First-principles data

| Crystal | Space group | Theory | Remark | Calculated exciton binding energy included in the optical gap [eV] |
|---|---|---|---|---|
| RhVO4 | I41md | the Wannier-Mott model (on r2SCAN's masses and permittivity) | - | 0.03 |
| Nb3LaO6 | R32, #155 | the Wannier-Mott model (on r2SCAN's masses and permittivity) | by the Wannier-Mott model | 0.11 |
| ZnNH | Pmn21 | the Wannier-Mott model (on r2SCAN's masses and permittivity) | by the Wannier-Mott model | 0.09 |
| PdCu2Cl4 | P21/c, #14 | the Wannier-Mott model (on r2SCAN's masses and permittivity) | by the Wannier-Mott model | 0.07 |
| Sn2Rb2O3 | I213, #199 | the Wannier-Mott model (on r2SCAN's masses and permittivity) | by the Wannier-Mott model | 0.13 |